Calculated properties

Compound, Symmetry, System, Theory, Net magnetic moment [μB/atom]
Al1 Cr2 Lu1 O6, R3, at the lattice parameters of ScCr₂AlO₆, DFT (r2SCAN), 0.60